DFT results

Within ωB97X-D3(BJ), the gas-phase addition of Si2H6 to MoO2F2 to form MoO(SiH3O)(SiH3)F2 is found to have a reaction entropy at 298 K and 1 bar of -146.1 J/(mol K) and a zero-point contribution to the reaction enthalpy of 8.1 kJ/mol.
Within ωB97X-D3(BJ), the gas-phase reaction CoCp(CO) + Si(NH2)4 → CoH(NHSi(NH2)3)Cp(CO) (second reactant: a molecular model of an amino group; surface modeled: silicon nitride) is found to have a reaction entropy at 298 K and 1 bar of -186.3 J/(mol K) and a zero-point contribution to the reaction enthalpy of 0.5 kJ/mol.
Within ωB97X-D3(BJ), the gas-phase abstraction InCl3 + SiCl3 → InCl2 + SiCl4 is found to have a reaction entropy at 298 K and 1 bar of -13.0 J/(mol K) and a zero-point contribution to the reaction enthalpy of 2.1 kJ/mol.
the gas-phase reaction MoO2Br2 + Si(OSiH3)3 → MoO2Br + SiBr(OSiH3)3 (second reactant: a molecular model of an E′ centre, which is a threefold Si with an unpaired electron; surface modeled: silica) was studied in ωB97X-D3(BJ) (remark: the pair has a much lower bound form, so the molecule may stay on the site instead), where its reaction entropy at 298 K and 1 bar equals -1.5 J/(mol K) and its zero-point contribution to the reaction enthalpy equals 1.9 kJ/mol.
the gas-phase oxidative addition Ir(C2H4)(acac) + HCl → IrH(C2H4)(acac)Cl (acac: acetylacetonate) was studied in ωB97X-D3(BJ), where its reaction entropy at 298 K and 1 bar equals -147.6 J/(mol K) and its zero-point contribution to the reaction enthalpy equals 11.7 kJ/mol.
the gas-phase silylation MoH2Cp2 + SiH4 → MoH(SiH3)Cp2 + H2 was studied in ωB97X-D3(BJ), where its reaction entropy at 298 K and 1 bar equals -26.9 J/(mol K) and its zero-point contribution to the reaction enthalpy equals -7.5 kJ/mol.
the gas-phase reaction Ru(EtCp)2 + SiH(NH2)3 → RuH(EtCp) + Si(NH2)3(cyclo[C(CH2CH3)CHCHCHCH]) (second reactant: a molecular model of a hydride on nitride; surface modeled: silicon nitride) was studied in ωB97X-D3(BJ), where its reaction entropy at 298 K and 1 bar equals 46.6 J/(mol K) and its zero-point contribution to the reaction enthalpy equals -10.5 kJ/mol.
Within ωB97X-D3(BJ), the gas-phase abstraction MoCl4 + SiH3 → MoCl3 + SiH3Cl is found to have a reaction entropy at 298 K and 1 bar of 6.6 J/(mol K) and a zero-point contribution to the reaction enthalpy of 9.3 kJ/mol.
Within ωB97X-D3(BJ), the gas-phase ligand exchange Al(CH3)2Cl + Al(CH3)2Cl → Al(CH3)Cl2 + Al(CH3)3 is found to have a reaction entropy at 298 K and 1 bar of -9.1 J/(mol K) and a zero-point contribution to the reaction enthalpy of -0.8 kJ/mol.
the gas-phase reaction of CoCl2 with SiH4 giving the oxidative-addition product CoH(SiH3)Cl2 was studied in ωB97X-D3(BJ) (remark: a species has a lower, rearranged form; a species is a high-lying sextet, not what would really form), where its reaction entropy at 298 K and 1 bar equals -87.7 J/(mol K) and its zero-point contribution to the reaction enthalpy equals -8.0 kJ/mol.
Within ωB97X-D3(BJ), the gas-phase addition of NH3 to MoO2Br2 to form MoO(NH2)(OH)Br2 is found to have a reaction entropy at 298 K and 1 bar of -142.3 J/(mol K) and a zero-point contribution to the reaction enthalpy of 6.2 kJ/mol.
the exchange reaction AlCl3(g) + Al(C2H5)3(g) → Al(C2H5)Cl2(g) + Al(C2H5)2Cl(g) was studied in ωB97X-D3(BJ), where its reaction entropy at 298 K and 1 bar equals 16.2 J/(mol K) and its zero-point contribution to the reaction enthalpy equals 2.4 kJ/mol.